Simulation summary

## bare W(110) substrate, ordered monolayer of the phosphonic acid C10H6F17O3P (R-PO(OH)2 → RPO3H* + ½ H2, R = 1H,1H,2H,2H-perfluorodecyl), 1-molecule cell, 2.83 molecules/nm²
BEEF-vdW on rev-vdW-DF2 geometries results
remark: this kind of calculation missed its lab check; such changes were mostly too negative
work-function modification Δϕ due to the coating: -1.68 eV